Pd₂AsTe (P2₁/c) / r2SCAN meta-GGA / signed spin polarisation of the current (majority +, minority −): 0.00 % / lowest plasma frequency ωp along any direction: 2.48 eV / free-carrier plasma frequency along the direction where it is highest: 4.06 eV / ρλ product: 20.3 10⁻¹⁶ Ω m² / best-axis ρλ product: 13.9 10⁻¹⁶ Ω m² / ρλ along the worst axis: 30.7 10⁻¹⁶ Ω m²
ZrPbTl₂S₄(1 0 0) slab (C2/c) / r2SCAN meta-GGA / ionization energy: 4.47 eV